Relaxed structures from a DFT study of WCl5 adsorbed on GaN(0001), with NH2 on three in four of the top Ga atoms and NH3 on the rest

They can include metastable forms and reference structures, such as a clean host or a free molecule. Learned potentials proposed many of the starting structures, and made any amorphous part.

A slab (Cl5Ga48H36N60W, net moment 1 μB), relaxed in r2SCAN+rVV10 with the first 57 atoms held:
150
Lattice="11.0056 0 0 -5.5028 9.5311 0 0 0 33" pbc="T T F"
H 1.828 0.011 5
H -0.904 1.588 5
H 1.828 3.165 5
H 7.331 3.188 5
H 4.598 4.766 5
H 7.33 6.342 5
H 1.827 6.365 5
H -0.904 7.942 5
H 1.828 9.52 5
N 7.339 0.003 6.02
N 4.586 1.588 5.954
N 10.085 1.588 6.02
N 1.836 3.18 6.02
N 7.339 3.174 6.02
N -0.917 4.766 5.954
N 4.582 4.766 6.02
N -3.667 6.357 6.02
N 1.836 6.351 6.02
N -0.921 7.942 6.02
N 4.586 7.943 5.954
N -3.667 9.528 6.02
Ga 3.708 0.068 6.603
Ga 0.917 1.588 6.64
Ga 6.341 1.589 6.604
Ga 3.708 3.109 6.603
Ga -1.795 3.245 6.604
Ga 0.839 4.766 6.603
Ga 6.42 4.766 6.64
Ga -1.795 6.286 6.603
Ga 3.708 6.422 6.603
Ga 0.917 7.943 6.64
Ga 6.342 7.943 6.603
Ga 3.708 9.463 6.604
N 3.668 0 8.56
N 9.171 0 8.56
N 0.917 1.589 8.56
N 6.42 1.589 8.56
N -1.834 3.177 8.56
N 3.668 3.177 8.56
N 0.917 4.766 8.56
N 6.42 4.766 8.56
N -1.834 6.354 8.56
N 3.668 6.354 8.56
N -4.586 7.943 8.56
N 0.917 7.943 8.56
Ga 1.834 0 9.198
Ga 7.337 0 9.198
Ga -0.917 1.589 9.198
Ga 4.586 1.589 9.198
Ga 1.834 3.177 9.198
Ga 7.337 3.177 9.198
Ga -0.917 4.766 9.198
Ga 4.586 4.766 9.198
Ga -3.668 6.354 9.198
Ga 1.834 6.354 9.198
Ga -0.917 7.943 9.198
Ga 4.586 7.943 9.198
N 1.838 0 11.132
N 7.333 0.006 11.142
N 10.09 1.574 11.144
N 1.834 3.174 11.128
N 7.329 3.174 11.147
N -0.921 4.761 11.132
N 4.591 4.768 11.136
N 1.832 6.368 11.147
N 7.327 6.351 11.135
N -0.906 7.941 11.145
N 4.595 1.59 11.152
N 4.583 7.952 11.154
Ga 3.668 -0.001 11.781
Ga 9.15 0 11.814
Ga 0.924 1.584 11.788
Ga 6.428 1.583 11.821
Ga 3.667 3.183 11.78
Ga 9.169 3.166 11.771
Ga 0.917 4.762 11.757
Ga 6.42 4.765 11.808
Ga -1.845 6.351 11.767
Ga 3.676 6.352 11.776
Ga -4.579 7.948 11.79
Ga 0.925 7.965 11.81
N 0.937 1.585 13.712
N -1.824 3.161 13.703
N 3.664 3.189 13.714
N 0.917 4.765 13.693
N 6.418 4.764 13.744
N -1.853 6.34 13.699
N 3.673 6.348 13.729
N -4.581 7.955 13.73
N -1.828 9.525 13.718
N 6.436 1.577 13.794
N 0.938 7.974 13.771
N 3.622 9.525 13.778
Ga 4.577 1.594 14.309
Ga -0.922 4.759 14.273
Ga 1.839 6.349 14.283
Ga -0.929 7.923 14.341
Ga 4.585 7.941 14.312
Ga 1.847 0.01 14.414
Ga -0.892 1.579 14.359
Ga 1.832 3.172 14.379
Ga 7.362 3.195 14.399
Ga 4.592 4.758 14.412
Ga 7.325 6.358 14.407
Ga 7.322 0.004 14.555
N 10.244 1.312 16.202
N 1.603 6.239 16.232
N -0.806 7.626 16.189
N 2.05 0.167 16.29
N 4.408 1.708 16.261
N 1.699 3.291 16.288
N 7.553 3.361 16.268
N 4.604 4.645 16.31
N -0.926 4.676 16.26
N 7.155 6.397 16.295
N 4.741 7.987 16.27
H 0.657 6.684 16.372
H 7.094 1.271 16.55
H 3.448 1.374 16.482
H -1.826 4.248 16.533
H 1.551 5.259 16.531
H 5.509 7.344 16.53
H 5.001 8.969 16.477
N 7.196 0.238 16.648
H 9.37 1.059 16.649
H 1.578 2.347 16.647
H 4.528 2.697 16.55
H -0.116 4.125 16.584
H -0.876 5.619 16.647
H -1.685 7.404 16.64
H 2.589 3.569 16.693
H 5.42 5.146 16.657
H 1.205 0.249 16.84
H 5.038 1.132 16.813
H -0.358 2.024 16.794
H 8.157 2.717 16.767
H 6.724 3.48 16.839
H 3.826 5.101 16.775
H 7.506 5.574 16.773
H -3.531 7.227 16.777
H -0.395 8.362 16.754
H -2.805 9.079 16.761
H 2.204 6.74 16.899
H 3.943 7.798 16.885
W 7.127 0.304 18.637
Cl 2.762 7.664 18.66
Cl 6.072 2.372 18.893
Cl -0.567 8.909 18.872
Cl 9.153 1.459 18.974
Cl 1.695 9.485 20.933

A slab (Cl5Ga48H36N60W, net moment 1 μB), relaxed in r2SCAN+rVV10 with the first 57 atoms held:
150
Lattice="11.0056 0 0 -5.5028 9.5311 0 0 0 33" pbc="T T F"
H 1.828 0.011 5
H -0.904 1.588 5
H 1.828 3.165 5
H 7.331 3.188 5
H 4.598 4.766 5
H 7.33 6.342 5
H 1.827 6.365 5
H -0.904 7.942 5
H 1.828 9.52 5
N 7.339 0.003 6.02
N 4.586 1.588 5.954
N 10.085 1.588 6.02
N 1.836 3.18 6.02
N 7.339 3.174 6.02
N -0.917 4.766 5.954
N 4.582 4.766 6.02
N -3.667 6.357 6.02
N 1.836 6.351 6.02
N -0.921 7.942 6.02
N 4.586 7.943 5.954
N -3.667 9.528 6.02
Ga 3.708 0.068 6.603
Ga 0.917 1.588 6.64
Ga 6.341 1.589 6.604
Ga 3.708 3.109 6.603
Ga -1.795 3.245 6.604
Ga 0.839 4.766 6.603
Ga 6.42 4.766 6.64
Ga -1.795 6.286 6.603
Ga 3.708 6.422 6.603
Ga 0.917 7.943 6.64
Ga 6.342 7.943 6.603
Ga 3.708 9.463 6.604
N 3.668 0 8.56
N 9.171 0 8.56
N 0.917 1.589 8.56
N 6.42 1.589 8.56
N -1.834 3.177 8.56
N 3.668 3.177 8.56
N 0.917 4.766 8.56
N 6.42 4.766 8.56
N -1.834 6.354 8.56
N 3.668 6.354 8.56
N -4.586 7.943 8.56
N 0.917 7.943 8.56
Ga 1.834 0 9.198
Ga 7.337 0 9.198
Ga -0.917 1.589 9.198
Ga 4.586 1.589 9.198
Ga 1.834 3.177 9.198
Ga 7.337 3.177 9.198
Ga -0.917 4.766 9.198
Ga 4.586 4.766 9.198
Ga -3.668 6.354 9.198
Ga 1.834 6.354 9.198
Ga -0.917 7.943 9.198
Ga 4.586 7.943 9.198
N 1.836 0.004 11.145
N -0.911 1.586 11.137
N 4.585 1.589 11.149
N 1.831 3.173 11.137
N 7.337 3.182 11.136
N -0.918 4.767 11.147
N 4.591 4.761 11.139
N 1.83 6.359 11.137
N 7.334 6.353 11.142
N -0.916 7.941 11.143
N 4.587 7.944 11.142
N 1.828 9.529 11.136
Ga 9.164 0.003 11.778
Ga 0.918 1.591 11.804
Ga 6.426 1.593 11.784
Ga 3.661 3.181 11.787
Ga 9.171 3.169 11.78
Ga 0.924 4.764 11.781
Ga 6.422 4.765 11.802
Ga 3.667 6.349 11.772
Ga -1.839 6.357 11.79
Ga -4.582 7.946 11.787
Ga 0.916 7.945 11.802
Ga -1.831 9.527 11.791
N 9.156 0.003 13.716
N 0.921 1.592 13.746
N 6.43 1.601 13.725
N 3.652 3.183 13.734
N 9.174 3.162 13.719
N 0.927 4.763 13.724
N 6.424 4.766 13.74
N 3.667 6.346 13.706
N -1.844 6.353 13.742
N 0.914 7.945 13.739
N -4.585 7.952 13.738
N -1.822 9.524 13.744
Ga 4.592 1.6 14.296
Ga -0.913 4.755 14.283
Ga 4.571 7.941 14.286
Ga 1.845 0.009 14.39
Ga 7.325 0.002 14.397
Ga 10.092 1.574 14.387
Ga 1.821 3.181 14.42
Ga 7.347 3.188 14.4
Ga 4.587 4.767 14.386
Ga 1.841 6.359 14.382
Ga 7.321 6.356 14.404
Ga -0.908 7.927 14.408
N 7.19 0.072 16.311
N 1.984 0.157 16.283
N 10.111 1.398 16.29
N 4.684 1.69 16.289
N 7.494 3.287 16.311
N -0.869 4.675 16.268
N 4.644 4.678 16.292
N 1.926 6.445 16.284
N 7.129 6.413 16.305
N -0.839 7.732 16.308
N 4.468 7.939 16.274
N 1.787 3.18 16.379
H 3.573 7.476 16.532
H 5.534 1.172 16.581
H 1.905 2.182 16.594
H 4.743 2.692 16.551
H -0.04 4.138 16.562
H -1.738 4.207 16.582
H 5.441 5.257 16.57
H -0.794 5.624 16.645
H 1.022 6.812 16.588
H 4.49 8.925 16.585
H 8.049 0.454 16.698
H 3.845 1.284 16.704
H -0.041 1.79 16.674
H 9.384 1.97 16.709
H 7.414 2.359 16.718
H 2.669 3.589 16.683
H 6.686 3.777 16.687
H 3.855 5.157 16.715
H 1.951 5.518 16.697
H -3.649 7.32 16.692
H 5.253 7.404 16.652
H -1.729 7.494 16.728
H 1.671 8.655 16.677
H -2.814 9.086 16.69
H 1.134 0.055 16.824
H 7.633 5.708 16.832
H -0.44 8.505 16.828
Cl -0.831 2.908 19.222
Cl 0.876 5.555 19.246
Cl 1.817 1.177 19.337
Cl 3.529 3.825 19.285
W 1.342 3.375 19.768
Cl 1.294 3.418 21.96

A slab (Cl5Ga48H36N60W, net moment 1 μB), relaxed in r2SCAN+rVV10 with the first 57 atoms held:
150
Lattice="11.0056 0 0 -5.5028 9.5311 0 0 0 33" pbc="T T F"
H 1.828 0.011 5
H -0.904 1.588 5
H 1.828 3.165 5
H 7.331 3.188 5
H 4.598 4.766 5
H 7.33 6.342 5
H 1.827 6.365 5
H -0.904 7.942 5
H 1.828 9.52 5
N 7.339 0.003 6.02
N 4.586 1.588 5.954
N 10.085 1.588 6.02
N 1.836 3.18 6.02
N 7.339 3.174 6.02
N -0.917 4.766 5.954
N 4.582 4.766 6.02
N -3.667 6.357 6.02
N 1.836 6.351 6.02
N -0.921 7.942 6.02
N 4.586 7.943 5.954
N -3.667 9.528 6.02
Ga 3.708 0.068 6.603
Ga 0.917 1.588 6.64
Ga 6.341 1.589 6.604
Ga 3.708 3.109 6.603
Ga -1.795 3.245 6.604
Ga 0.839 4.766 6.603
Ga 6.42 4.766 6.64
Ga -1.795 6.286 6.603
Ga 3.708 6.422 6.603
Ga 0.917 7.943 6.64
Ga 6.342 7.943 6.603
Ga 3.708 9.463 6.604
N 3.668 0 8.56
N 9.171 0 8.56
N 0.917 1.589 8.56
N 6.42 1.589 8.56
N -1.834 3.177 8.56
N 3.668 3.177 8.56
N 0.917 4.766 8.56
N 6.42 4.766 8.56
N -1.834 6.354 8.56
N 3.668 6.354 8.56
N -4.586 7.943 8.56
N 0.917 7.943 8.56
Ga 1.834 0 9.198
Ga 7.337 0 9.198
Ga -0.917 1.589 9.198
Ga 4.586 1.589 9.198
Ga 1.834 3.177 9.198
Ga 7.337 3.177 9.198
Ga -0.917 4.766 9.198
Ga 4.586 4.766 9.198
Ga -3.668 6.354 9.198
Ga 1.834 6.354 9.198
Ga -0.917 7.943 9.198
Ga 4.586 7.943 9.198
N 1.834 0.009 11.149
N -0.904 1.586 11.139
N 1.832 3.174 11.141
N 7.336 3.182 11.128
N -0.911 4.769 11.15
N 4.587 4.756 11.144
N -3.67 6.357 11.138
N 1.827 6.354 11.142
N -0.916 7.944 11.141
N 4.588 7.94 11.138
N 1.827 9.526 11.132
N 4.582 1.591 11.152
Ga 9.165 -0.001 11.766
Ga 0.925 1.597 11.818
Ga 6.427 1.592 11.777
Ga 3.655 3.177 11.802
Ga 9.169 3.171 11.765
Ga 0.929 4.759 11.798
Ga 6.425 4.767 11.791
Ga 3.664 6.35 11.772
Ga -1.838 6.361 11.787
Ga -4.583 7.948 11.788
Ga 0.914 7.942 11.803
Ga -1.833 9.527 11.795
N 6.434 1.598 13.712
N 9.167 3.167 13.695
N 6.433 4.769 13.722
N 3.662 6.348 13.703
N -1.843 6.357 13.734
N 0.912 7.942 13.739
N -4.587 7.955 13.737
N -1.828 9.523 13.747
N 3.657 9.528 13.695
N 0.928 1.607 13.773
N 3.639 3.175 13.764
N 0.933 4.751 13.761
Ga 4.599 1.588 14.299
Ga -0.923 4.755 14.27
Ga 4.571 7.941 14.287
Ga 1.841 0.006 14.404
Ga 10.076 1.581 14.352
Ga 7.345 3.188 14.385
Ga 4.599 4.771 14.358
Ga 1.841 6.364 14.402
Ga 7.323 6.358 14.4
Ga -0.91 7.928 14.415
Ga 1.831 9.529 14.384
Ga 1.822 3.185 14.489
N 10.086 1.421 16.237
N -0.95 4.688 16.24
N 4.68 4.676 16.244
N 7.232 0.073 16.293
N 1.968 0.182 16.292
N 4.817 1.653 16.266
N 7.509 3.309 16.291
N 7.13 6.449 16.296
N 1.927 6.454 16.298
N -0.842 7.74 16.309
N 4.465 7.94 16.273
H 5.69 1.125 16.499
H 4.91 2.646 16.535
H -1.846 4.23 16.52
H 5.47 5.256 16.536
H 3.57 7.475 16.535
H -0.013 1.677 16.605
H 2.054 2.098 16.643
N 1.991 3.136 16.605
H 2.973 3.428 16.642
H -0.169 4.159 16.623
H -0.876 5.64 16.612
H 1.019 6.79 16.623
H 4.477 8.924 16.585
H 8.096 0.464 16.662
H 9.445 2.05 16.707
H 7.473 2.392 16.725
H 6.704 3.79 16.682
H 3.89 5.15 16.667
H 2.005 5.539 16.729
H -3.652 7.37 16.654
H 5.254 7.411 16.655
H -1.733 7.547 16.749
H 1.709 8.663 16.675
H -2.767 9.206 16.715
H 4.04 1.271 16.8
H -0.391 8.481 16.833
H 1.149 0.033 16.868
H 7.63 5.766 16.854
Cl 0.136 1.772 19.026
Cl 3.472 4.885 19.037
Cl 3.369 1.595 19.143
W 1.803 3.333 19.118
Cl 0.263 5.073 19.061
Cl 1.766 3.344 21.389

A slab (Ga48H36N60), relaxed in r2SCAN+rVV10 with the first 57 atoms held:
144
Lattice="11.0056 0 0 -5.5028 9.5311 0 0 0 29" pbc="T T F"
H 1.828 0.011 5
H -0.904 1.588 5
H 1.828 3.165 5
H 7.331 3.188 5
H 4.598 4.766 5
H 7.33 6.342 5
H 1.827 6.365 5
H -0.904 7.942 5
H 1.828 9.52 5
N 7.339 0.003 6.02
N 4.586 1.588 5.954
N 10.085 1.588 6.02
N 1.836 3.18 6.02
N 7.339 3.174 6.02
N -0.917 4.766 5.954
N 4.582 4.766 6.02
N -3.667 6.357 6.02
N 1.836 6.351 6.02
N -0.921 7.942 6.02
N 4.586 7.943 5.954
N -3.667 9.528 6.02
Ga 3.708 0.068 6.603
Ga 0.917 1.588 6.64
Ga 6.341 1.589 6.604
Ga 3.708 3.109 6.603
Ga -1.795 3.245 6.604
Ga 0.839 4.766 6.603
Ga 6.42 4.766 6.64
Ga -1.795 6.286 6.603
Ga 3.708 6.422 6.603
Ga 0.917 7.943 6.64
Ga 6.342 7.943 6.603
Ga 3.708 9.463 6.604
N 3.668 0 8.56
N 9.171 0 8.56
N 0.917 1.589 8.56
N 6.42 1.589 8.56
N -1.834 3.177 8.56
N 3.668 3.177 8.56
N 0.917 4.766 8.56
N 6.42 4.766 8.56
N -1.834 6.354 8.56
N 3.668 6.354 8.56
N -4.586 7.943 8.56
N 0.917 7.943 8.56
Ga 1.834 0 9.198
Ga 7.337 0 9.198
Ga -0.917 1.589 9.198
Ga 4.586 1.589 9.198
Ga 1.834 3.177 9.198
Ga 7.337 3.177 9.198
Ga -0.917 4.766 9.198
Ga 4.586 4.766 9.198
Ga -3.668 6.354 9.198
Ga 1.834 6.354 9.198
Ga -0.917 7.943 9.198
Ga 4.586 7.943 9.198
N 1.836 0.004 11.144
N -0.912 1.587 11.137
N 4.586 1.587 11.146
N 1.83 3.173 11.136
N 7.337 3.184 11.137
N -0.919 4.767 11.146
N 4.592 4.766 11.136
N 1.832 6.361 11.136
N 7.334 6.355 11.144
N -0.915 7.941 11.144
N 4.587 7.945 11.146
N 1.829 9.529 11.137
Ga 9.164 0.005 11.781
Ga 0.916 1.589 11.803
Ga 6.427 1.593 11.781
Ga 3.664 3.183 11.777
Ga 9.171 3.17 11.782
Ga 0.923 4.768 11.777
Ga 6.421 4.767 11.803
Ga 3.666 6.35 11.777
Ga -1.84 6.357 11.791
Ga -4.582 7.947 11.791
Ga 0.916 7.944 11.803
Ga -1.833 9.527 11.791
N 9.156 0.007 13.722
N 0.917 1.589 13.743
N 6.432 1.601 13.722
N 3.662 3.187 13.715
N 9.175 3.164 13.723
N 0.927 4.769 13.714
N 6.422 4.769 13.742
N 3.665 6.347 13.714
N -1.845 6.352 13.745
N 0.915 7.945 13.742
N -4.584 7.956 13.745
N -1.825 9.526 13.745
Ga 4.592 1.604 14.285
Ga -0.908 4.756 14.285
Ga 4.57 7.944 14.285
Ga 1.844 0.017 14.404
Ga 7.323 0.004 14.397
Ga 10.093 1.577 14.398
Ga 1.832 3.182 14.392
Ga 7.346 3.19 14.398
Ga 4.585 4.765 14.392
Ga 1.837 6.357 14.392
Ga 7.319 6.357 14.404
Ga -0.91 7.929 14.404
N 7.181 0.072 16.311
N 1.987 0.168 16.307
N 10.103 1.42 16.312
N 4.644 1.698 16.276
N 1.732 3.2 16.305
N 7.478 3.28 16.312
N -0.85 4.665 16.276
N 4.618 4.673 16.305
N 1.901 6.438 16.305
N 7.118 6.404 16.307
N -0.85 7.73 16.307
N 4.464 7.945 16.277
H 4.69 2.703 16.538
H -0.003 4.123 16.536
H 3.571 7.483 16.538
H 5.483 1.183 16.59
H 3.785 1.286 16.648
H 1.842 2.224 16.587
H -1.715 4.195 16.59
H 5.409 5.257 16.586
H -0.778 5.616 16.646
H 1 6.831 16.586
H 5.25 7.407 16.65
H 4.49 8.93 16.588
H 8.04 0.45 16.702
H -0.068 1.872 16.677
H 9.348 1.979 16.703
H 7.373 2.347 16.704
H 2.554 3.649 16.699
H 6.669 3.775 16.677
H 3.818 5.16 16.699
H 1.88 5.503 16.703
H -3.655 7.306 16.706
H -1.746 7.482 16.708
H 1.657 8.655 16.674
H -2.852 9.047 16.706
H 1.12 0.096 16.827
H 7.618 5.691 16.826
H -0.477 8.517 16.826
